Simulation summary

crystal  space group  theory  density of states within about 0.2 eV of the Fermi level [states/eV per atom]
Hf2TiSi6  C222, no. 21  DFT-PBE  0.380